- OH-terminated amorphous HfO₂ (6.7 OH nm⁻²), reaction [C5H7O2]* + Hf(MeCp)2Me(OMe) → Me* + [C5H7O2]Hf(MeCp)2(OMe)* (Hf(MeCp)2Me(OMe) = methoxo(methyl)bis(methylcyclopentadienyl)hafnium) at a full inhibitor layer of acetylacetone (enol) (bound by Hacac + OH* → C5H7O2* + H2O; 3.3 per nm²), less one molecule per cell,, 1.19 nm² supercell: r2SCAN+rVV10 (remark: one patch of a glass that a learned potential made) transition-state Bader charge of the reacting O atom -1.28 e, transition-state Bader charge of the reacting C atom -0.56 e
- amorphous SiO₂ with a methylated surface, used as a model of SiOCH, having 2.8 Si-CH₃ and 1.4 OH per square nanometer, reaction C6H15Si* + H2 → C6H16Si + H* at a full inhibitor layer of butyl(dimethylamino)dimethylsilane (bound by SiMe2(nBu)(NMe2) + H* → SiC6H15* + C2H7N; 0.7 per nm²), 1.45 nm² supercell: r2SCAN+rVV10 (remark: one patch of a glass that a learned potential made; the slab may have a lower form) transition-state Bader charge of the reacting O atom -1.56 e, transition-state Bader charge of the reacting Si atom 2.94 e
- OH-terminated amorphous Al₂O₃ (7.2 OH nm⁻²), reaction O-H* + Mo(MeCp)(CO)2(NO) → O-Mo(CO)2(NO)* + MeCpH (Mo(MeCp)(CO)2(NO) = dicarbonyl(methylcyclopentadienyl)(nitrosyl)molybdenum) at a full inhibitor layer of bis(dimethylamino)dimethylsilane (bound by SiMe2(NMe2)2 + H* → SiC4H12N* + C2H7N; 1.8 per nm²), less one molecule per cell,, 1.11 nm² supercell: r2SCAN+rVV10 (remark: one patch of a glass that a learned potential made; the slab has a lower form) transition-state Bader charge of the reacting O atom -1.38 e, transition-state Bader charge of the reacting H atom 0.33 e, transition-state Bader charge of the reacting Mo atom 1.77 e, transition-state Bader charge of the reacting C atom -0.15 e
- amorphous InGaZnO4 with 6.9 OH per nm², reaction O-H* + Hf(NMe2)4 → O-Hf(NMe2)3* + HNMe2 (Hf(NMe2)4 = tetrakis(dimethylamido)hafnium) at a full inhibitor layer of aniline (bound by aniline + OH* → C6H6N* + H2O; 4.3 per nm²), less one molecule per cell,, 1.16 nm² cell: r2SCAN+rVV10 (remark: one patch of a glass that a learned potential made; the slab has a lower form) transition-state Bader charge of the reacting O atom -1.31 e, transition-state Bader charge of the reacting H atom 0.55 e, transition-state Bader charge of the reacting Hf atom 2.46 e, transition-state Bader charge of the reacting N atom -1.23 e
- disordered RuO₂ on Ru(0001) with an OH density of 3.8 nm⁻² (ruthenium native-oxide model), reaction O-[C3H9Si]* + HfCl4 → O-HfCl3* + [C3H9Si]Cl at a full inhibitor layer of (dimethylamino)trimethylsilane (bound by SiMe3(NMe2) + H* → SiC3H9* + C2H7N; 2.5 per nm²), 1.57 nm² supercell: r2SCAN+rVV10 (remark: one patch of a glass that a learned potential made) transition-state Bader charge of the reacting O atom -1.25 e, transition-state Bader charge of the reacting Si atom 2.89 e, transition-state Bader charge of the reacting Hf atom 2.53 e, transition-state Bader charge of the reacting Cl atom -0.69 e
- clean (0001) facet of Ru, reaction [C5H6O2]H* + Ru(EtCp)(dmpd) → [C5H6O2]Ru(EtCp)* + Hdmpd (Ru(EtCp)(dmpd) = (2,4-dimethylpentadienyl)(ethylcyclopentadienyl)ruthenium) at a full inhibitor layer of acetylacetone (enol) (bound by Hacac → C5H7O2* + ½ H2; 2.5 per nm²), 1.57 nm² supercell: r2SCAN+rVV10 transition-state Bader charge of the reacting O atom -1.17 e, transition-state Bader charge of the reacting H atom 0.48 e, transition-state Bader charge of the reacting Ru atom 0.79 e, transition-state Bader charge of the reacting C atom -0.18 e
- β-Ga₂O₃(010), hydroxylated, terminal OH 5.8 nm⁻², bridging OH 5.8 nm⁻², reaction O-H* + (O)2GaEt* → (O)3Ga* + C2H6 (later ligand exchange; following O-H* + GaEt3 → O-GaEt2* + C2H6 and then O-H* + O-GaEt2* → (O)2GaEt* + C2H6; the grafted Ga is bonded to two O and two OH of the surface), 1.37 nm² surface cell: r2SCAN+rVV10 transition-state Bader charge of the reacting O atom -1.28 e, transition-state Bader charge of the reacting H atom 0.41 e, transition-state Bader charge of the reacting Ga atom 1.91 e, transition-state Bader charge of the reacting C atom -0.42 e